Calculations on PdCuSn4 (P4/mmm) with DFT (LDA) yield a density of states within about 0.2 eV of the Fermi level of 0.362 states/eV per atom.